First-principles data

optB86b-vdW on r2SCAN geometries predicts that Y solute in N1 Nb2 (P-31m, trigonal) (chemical potentials bounded by the elemental phases or spontaneous vacancy formation, competing compounds not considered) (remark: the same calculation in r2SCAN missed its lab check) has an equilibrium activation energy Q for diffusion via Nb vacancies in the Nb-rich limit, measured from its lowest-energy site of 6.30 eV and an activation energy for Nb-vacancy-mediated diffusion at equilibrium under N-rich conditions, referenced to the most stable site of 4.72 eV.